When thermally activated ALD of CoSi2 on Co/Si-terminated CoSi2(110) with Co[MeC(NMe)2]2 in the first half-cycle and Si3H8 in the second (doses: 10 Pa for 2 s then 100 Pa for 10 s, with 5 s purges, Me-amd: N,N'-dimethylacetamidinate) is calculated with a mean-field microkinetic model on RPBE//rev-vdW-DF2 (worse than guessing on published processes) (remark: this model missed its lab check; the model has no sink for the precursor's carbon, so any that stays limits growth; no growth of CoSi2; that may be false, as this functional puts deposition too far uphill), the net growth per cycle (GPC) of Co at 200 °C is 0.00 atoms/nm², the net growth per cycle (GPC) of Si at 200 °C is 0.00 atoms/nm², the net growth per cycle (GPC) of Co at 300 °C is 0.00 atoms/nm², the net growth per cycle (GPC) of Si at 300 °C is 0.00 atoms/nm², the net growth per cycle (GPC) of Co at 400 °C is 0.00 atoms/nm² and the net growth per cycle (GPC) of Si at 400 °C is 0.00 atoms/nm².
When Co deposition on an Co(0001) substrate by thermal ALD with sequential exposures to Co(CO)3(NO) and then O2 (doses: 10 Pa for 2 s then 100 Pa for 10 s, with 5 s purges) is calculated with a mean-field microkinetic model on RPBE//rev-vdW-DF2 (worse than guessing on published processes) (remark: this model missed its lab check; the growth of metal is probably false, as such processes give oxides; the model has no sink for the precursor's carbon, so any that stays limits growth; unlimited, CVD-like growth from an endless supply of gas), the net growth per cycle (GPC) of Co at 300 °C is 43 atoms/nm² and the net growth per cycle (GPC) of Co at 400 °C is 110 atoms/nm².